Relaxed structures from a DFT study of these cases, among others:
- the reaction 1/2 Cl2(g) → Cl(surface) on initially bare Rh(111), after adsorbing 1.3 Cl per nm²
- the reaction Cl(g) → Cl(surface) on initially bare Rh(111), after adsorbing 1.3 Cl per nm²
- the reaction HCl(g) → Cl(surface) + 1/2 H2(g) on initially bare Rh(111), after adsorbing 1.3 Cl per nm²
- the removal of one surface atom as Rh(g) on initially bare Rh(111), after adsorbing 1.3 Cl per nm²
- the removal of one surface atom as Rh(g) on bare Rh(111)
- the reaction 1/2 Cl2(g) → Cl(surface) on initially bare Rh(111), after adsorbing 4.0 Cl per nm²
- the reaction Cl(g) → Cl(surface) on initially bare Rh(111), after adsorbing 4.0 Cl per nm²
- the reaction HCl(g) → Cl(surface) + 1/2 H2(g) on initially bare Rh(111), after adsorbing 4.0 Cl per nm²

They can include metastable forms and reference structures, such as a clean host or a free molecule. Learned potentials proposed many of the starting structures, and made any amorphous part.

The surface at one coverage (ClRh60, net moment 5.6 μB), relaxed in r2SCAN+rVV10 with the first 24 atoms held:
61
Lattice="9.2788 0 0 -4.6394 8.0357 0 0 0 28" pbc="T T F"
Rh 3.093 0 2
Rh 7.732 0 2
Rh 0.773 1.339 2
Rh 5.413 1.339 2
Rh -1.546 2.679 2
Rh 3.093 2.679 2
Rh 0.773 4.018 2
Rh 5.413 4.018 2
Rh -1.546 5.357 2
Rh 3.093 5.357 2
Rh -3.866 6.696 2
Rh 0.773 6.696 2
Rh 1.546 0 4.187
Rh 6.186 0 4.187
Rh -0.773 1.339 4.187
Rh 3.866 1.339 4.187
Rh 1.546 2.679 4.187
Rh 6.186 2.679 4.187
Rh -0.773 4.018 4.187
Rh 3.866 4.018 4.187
Rh -3.093 5.357 4.187
Rh 1.546 5.357 4.187
Rh -0.773 6.696 4.187
Rh 3.866 6.696 4.187
Rh -0.005 0.008 6.356
Rh 2.32 1.339 6.368
Rh 6.955 1.336 6.37
Rh 0.004 2.68 6.37
Rh 4.638 2.674 6.37
Rh -2.32 4.018 6.364
Rh 2.329 4.018 6.355
Rh 0.004 5.356 6.371
Rh 4.638 5.362 6.37
Rh -2.323 6.699 6.371
Rh 2.319 6.696 6.368
Rh -0.005 8.027 6.355
Rh 3.097 0.001 8.542
Rh 0.772 1.334 8.542
Rh -1.547 2.679 8.543
Rh 3.089 2.682 8.542
Rh 5.413 4.018 8.543
Rh -1.547 5.356 8.543
Rh 3.089 5.354 8.542
Rh 0.772 6.701 8.542
Rh 3.097 8.034 8.542
Rh 5.422 1.355 8.578
Rh 0.755 4.017 8.578
Rh -3.857 6.68 8.578
Rh 1.552 0.013 10.697
Rh -0.756 1.311 10.687
Rh 3.854 1.338 10.697
Rh 6.161 2.636 10.73
Rh 1.554 2.669 10.697
Rh -0.724 4.018 10.729
Rh 3.833 4.019 10.687
Rh -3.117 5.4 10.729
Rh 1.554 5.368 10.697
Rh -0.756 6.726 10.687
Rh 3.854 6.698 10.697
Rh 1.552 8.025 10.697
Cl -2.32 4.017 12.557

The surface at one coverage (Cl3Rh60, net moment 4.2 μB), relaxed in r2SCAN+rVV10 with the first 24 atoms held:
63
Lattice="9.2788 0 0 -4.6394 8.0357 0 0 0 28" pbc="T T F"
Rh 3.093 0 2
Rh 7.732 0 2
Rh 0.773 1.339 2
Rh 5.413 1.339 2
Rh -1.546 2.679 2
Rh 3.093 2.679 2
Rh 0.773 4.018 2
Rh 5.413 4.018 2
Rh -1.546 5.357 2
Rh 3.093 5.357 2
Rh -3.866 6.696 2
Rh 0.773 6.696 2
Rh 1.546 0 4.187
Rh 6.186 0 4.187
Rh -0.773 1.339 4.187
Rh 3.866 1.339 4.187
Rh 1.546 2.679 4.187
Rh 6.186 2.679 4.187
Rh -0.773 4.018 4.187
Rh 3.866 4.018 4.187
Rh -3.093 5.357 4.187
Rh 1.546 5.357 4.187
Rh -0.773 6.696 4.187
Rh 3.866 6.696 4.187
Rh -0.002 0.003 6.36
Rh 2.319 1.339 6.367
Rh 6.962 1.339 6.36
Rh -0.002 2.675 6.36
Rh 4.638 2.681 6.361
Rh -2.32 4.017 6.366
Rh 2.322 4.018 6.36
Rh -0.001 5.359 6.361
Rh 4.638 5.354 6.36
Rh -2.317 6.696 6.36
Rh 2.32 6.696 6.366
Rh -0.002 8.033 6.36
Rh 7.732 0 8.532
Rh 0.772 1.339 8.532
Rh -1.546 2.677 8.532
Rh 3.093 2.679 8.532
Rh 5.411 4.017 8.532
Rh -1.546 5.357 8.532
Rh 3.094 5.356 8.532
Rh 0.772 6.696 8.532
Rh -1.547 8.034 8.532
Rh 5.411 1.338 8.625
Rh 0.773 4.018 8.625
Rh 5.413 6.694 8.625
Rh 6.172 0.024 10.726
Rh -0.773 1.34 10.661
Rh 3.892 1.339 10.73
Rh 1.533 2.702 10.726
Rh 6.173 2.656 10.726
Rh -0.746 4.018 10.726
Rh 3.866 4.018 10.662
Rh 1.534 5.335 10.73
Rh -3.106 5.38 10.73
Rh -0.773 6.697 10.662
Rh 3.894 6.696 10.726
Rh -3.106 8.013 10.726
Cl 2.316 1.338 12.584
Cl -2.318 4.015 12.584
Cl 2.321 6.698 12.584

The surface at one coverage (Cl4Rh60, net moment 4.1 μB), relaxed in r2SCAN+rVV10 with the first 24 atoms held:
64
Lattice="9.2788 0 0 -4.6394 8.0357 0 0 0 28" pbc="T T F"
Rh 3.093 0 2
Rh 7.732 0 2
Rh 0.773 1.339 2
Rh 5.413 1.339 2
Rh -1.546 2.679 2
Rh 3.093 2.679 2
Rh 0.773 4.018 2
Rh 5.413 4.018 2
Rh -1.546 5.357 2
Rh 3.093 5.357 2
Rh -3.866 6.696 2
Rh 0.773 6.696 2
Rh 1.546 0 4.187
Rh 6.186 0 4.187
Rh -0.773 1.339 4.187
Rh 3.866 1.339 4.187
Rh 1.546 2.679 4.187
Rh 6.186 2.679 4.187
Rh -0.773 4.018 4.187
Rh 3.866 4.018 4.187
Rh -3.093 5.357 4.187
Rh 1.546 5.357 4.187
Rh -0.773 6.696 4.187
Rh 3.866 6.696 4.187
Rh 0 2.678 6.337
Rh 4.639 2.678 6.337
Rh -2.32 6.696 6.337
Rh 2.319 6.696 6.337
Rh 0 0 6.37
Rh 4.639 0 6.37
Rh 2.32 1.339 6.37
Rh 6.959 1.339 6.37
Rh -2.32 4.018 6.37
Rh 2.319 4.018 6.37
Rh 0 5.357 6.37
Rh 4.639 5.357 6.37
Rh 3.099 0.011 8.554
Rh 7.738 0.011 8.553
Rh 0.779 1.328 8.553
Rh 5.419 1.328 8.553
Rh 3.08 2.678 8.553
Rh 7.719 2.678 8.553
Rh 0.779 4.028 8.553
Rh 5.419 4.028 8.554
Rh -1.54 5.346 8.553
Rh 3.099 5.346 8.553
Rh 0.76 6.696 8.553
Rh 5.399 6.696 8.553
Rh 1.538 0.015 10.702
Rh 6.178 0.015 10.702
Rh 3.858 1.325 10.702
Rh 8.497 1.325 10.702
Rh 1.563 2.679 10.702
Rh 6.203 2.679 10.702
Rh -0.782 4.033 10.702
Rh 3.858 4.033 10.702
Rh 1.538 5.343 10.702
Rh 6.178 5.343 10.702
Rh -0.756 6.697 10.702
Rh 3.883 6.697 10.702
Cl 0 2.678 12.581
Cl 4.639 2.678 12.581
Cl -2.32 6.696 12.581
Cl 2.319 6.695 12.581

The surface at one coverage (Cl6Rh60, net moment 2.8 μB), relaxed in r2SCAN+rVV10 with the first 24 atoms held:
66
Lattice="9.2788 0 0 -4.6394 8.0357 0 0 0 28" pbc="T T F"
Rh 3.093 0 2
Rh 7.732 0 2
Rh 0.773 1.339 2
Rh 5.413 1.339 2
Rh -1.546 2.679 2
Rh 3.093 2.679 2
Rh 0.773 4.018 2
Rh 5.413 4.018 2
Rh -1.546 5.357 2
Rh 3.093 5.357 2
Rh -3.866 6.696 2
Rh 0.773 6.696 2
Rh 1.546 0 4.187
Rh 6.186 0 4.187
Rh -0.773 1.339 4.187
Rh 3.866 1.339 4.187
Rh 1.546 2.679 4.187
Rh 6.186 2.679 4.187
Rh -0.773 4.018 4.187
Rh 3.866 4.018 4.187
Rh -3.093 5.357 4.187
Rh 1.546 5.357 4.187
Rh -0.773 6.696 4.187
Rh 3.866 6.696 4.187
Rh 2.32 1.331 6.347
Rh 6.959 1.347 6.347
Rh 4.648 5.357 6.348
Rh -0.002 0.004 6.367
Rh -0.002 2.683 6.361
Rh 4.637 2.674 6.367
Rh -2.317 4.018 6.359
Rh 2.327 4.016 6.357
Rh -0.003 5.357 6.352
Rh -2.317 6.696 6.359
Rh 2.326 6.697 6.357
Rh -0.002 8.031 6.362
Rh 3.104 0.014 8.536
Rh -1.536 2.663 8.535
Rh 3.089 2.693 8.543
Rh 5.411 4.021 8.537
Rh 3.063 5.357 8.537
Rh 5.41 6.692 8.537
Rh 3.09 8.02 8.542
Rh 0.77 1.332 8.587
Rh 5.409 1.345 8.587
Rh 0.754 4.01 8.575
Rh -1.549 5.356 8.552
Rh 0.753 6.703 8.575
Rh 1.544 0.006 10.688
Rh 8.515 1.296 10.729
Rh 3.875 1.383 10.73
Rh 1.539 2.68 10.728
Rh 6.183 2.672 10.687
Rh -0.75 3.977 10.712
Rh 3.839 4.019 10.674
Rh -3.091 5.357 10.666
Rh 1.504 5.358 10.717
Rh -0.751 6.737 10.714
Rh 3.84 6.695 10.674
Rh 1.539 8.034 10.728
Cl 7.153 3.658 12.629
Cl 4.326 5.359 12.595
Cl -2.125 7.064 12.632
Cl 7.42 0.446 12.696
Cl 2.781 2.237 12.696
Cl 0.979 5.359 12.934

The surface at one coverage (Cl9Rh60, net moment 2.9 μB), relaxed in r2SCAN+rVV10 with the first 24 atoms held:
69
Lattice="9.2788 0 0 -4.6394 8.0357 0 0 0 28" pbc="T T F"
Rh 3.093 0 2
Rh 7.732 0 2
Rh 0.773 1.339 2
Rh 5.413 1.339 2
Rh -1.546 2.679 2
Rh 3.093 2.679 2
Rh 0.773 4.018 2
Rh 5.413 4.018 2
Rh -1.546 5.357 2
Rh 3.093 5.357 2
Rh -3.866 6.696 2
Rh 0.773 6.696 2
Rh 1.546 0 4.187
Rh 6.186 0 4.187
Rh -0.773 1.339 4.187
Rh 3.866 1.339 4.187
Rh 1.546 2.679 4.187
Rh 6.186 2.679 4.187
Rh -0.773 4.018 4.187
Rh 3.866 4.018 4.187
Rh -3.093 5.357 4.187
Rh 1.546 5.357 4.187
Rh -0.773 6.696 4.187
Rh 3.866 6.696 4.187
Rh 4.643 0.001 6.341
Rh -2.314 4.015 6.34
Rh 2.319 4.028 6.35
Rh 2.316 1.338 6.373
Rh 6.951 1.335 6.361
Rh -0.003 2.675 6.361
Rh 4.635 2.693 6.351
Rh 0.003 5.357 6.368
Rh 4.647 5.359 6.351
Rh -2.304 6.697 6.356
Rh 2.316 6.692 6.355
Rh 4.634 8.021 6.35
Rh 7.723 0.006 8.528
Rh 0.767 1.357 8.545
Rh 3.102 2.671 8.537
Rh 3.08 5.349 8.546
Rh -1.556 8.022 8.543
Rh 5.41 1.326 8.552
Rh -1.537 2.681 8.575
Rh 0.794 4.047 8.561
Rh 5.425 4.009 8.572
Rh -1.551 5.357 8.575
Rh 0.778 6.663 8.566
Rh 5.399 6.691 8.555
Rh 3.873 4.004 10.65
Rh 3.832 6.65 10.641
Rh 1.543 8.01 10.644
Rh 1.516 0.016 10.701
Rh 3.859 1.314 10.688
Rh -0.756 1.372 10.701
Rh 1.571 2.707 10.662
Rh -0.774 4.044 10.7
Rh -0.794 6.688 10.69
Rh 6.206 2.678 10.753
Rh 6.153 5.352 10.75
Cl 2.348 6.749 12.439
Cl 2.711 3.511 12.597
Cl 0.393 0.807 12.673
Cl -0.793 8.014 12.658
Cl -0.306 4.399 12.911
Cl 6.298 2.311 13.041
Cl 5.891 5.59 13.044
Rh -2.041 4.1 14.26
Cl -1.051 2.59 15.608
Cl -1.497 5.796 15.643

The surface at one coverage (Cl12Rh60, net moment 3.4 μB), relaxed in r2SCAN+rVV10 with the first 24 atoms held:
72
Lattice="9.2788 0 0 -4.6394 8.0357 0 0 0 28" pbc="T T F"
Rh 3.093 0 2
Rh 7.732 0 2
Rh 0.773 1.339 2
Rh 5.413 1.339 2
Rh -1.546 2.679 2
Rh 3.093 2.679 2
Rh 0.773 4.018 2
Rh 5.413 4.018 2
Rh -1.546 5.357 2
Rh 3.093 5.357 2
Rh -3.866 6.696 2
Rh 0.773 6.696 2
Rh 1.546 0 4.187
Rh 6.186 0 4.187
Rh -0.773 1.339 4.187
Rh 3.866 1.339 4.187
Rh 1.546 2.679 4.187
Rh 6.186 2.679 4.187
Rh -0.773 4.018 4.187
Rh 3.866 4.018 4.187
Rh -3.093 5.357 4.187
Rh 1.546 5.357 4.187
Rh -0.773 6.696 4.187
Rh 3.866 6.696 4.187
Rh 6.966 1.338 6.345
Rh 0.006 2.683 6.347
Rh -2.337 6.692 6.333
Rh 2.313 6.68 6.349
Rh 4.63 8.023 6.34
Rh 4.641 0.004 6.361
Rh 2.316 1.336 6.354
Rh 4.636 2.683 6.377
Rh -2.316 4.016 6.365
Rh 2.315 4.018 6.377
Rh 4.631 5.348 6.358
Rh -0.009 5.356 6.352
Rh 0.759 1.315 8.508
Rh 5.4 1.345 8.533
Rh 3.064 2.646 8.55
Rh -1.546 2.683 8.53
Rh -1.533 8.025 8.5
Rh 0.782 4.016 8.572
Rh 5.404 4.009 8.587
Rh -1.526 5.351 8.569
Rh 3.079 5.363 8.589
Rh 0.769 6.704 8.567
Rh 5.422 6.668 8.553
Rh 3.1 8.029 8.551
Rh 1.59 0.026 10.637
Rh -0.752 1.35 10.622
Rh 6.179 0.01 10.672
Rh 6.154 2.661 10.676
Rh -0.737 4.036 10.695
Rh -3.062 5.354 10.717
Rh 1.537 5.402 10.74
Rh 3.906 6.742 10.743
Rh -0.736 6.757 10.689
Cl 2.656 2.163 10.794
Rh 3.936 4.14 10.846
Cl -0.07 2.592 12.455
Cl 5.85 1.312 12.576
Cl -1.765 7.85 12.678
Cl -2.564 4.788 12.953
Cl 1.072 5.655 13.031
Cl 4.078 7.114 13.058
Cl 3.697 3.785 13.152
Rh -3.063 6.718 14.24
Rh 2.961 5.495 14.384
Cl 1.15 0.649 15.306
Cl -1.23 6.3 15.497
Cl 4.849 5.567 15.743
Cl 1.827 4.313 15.907
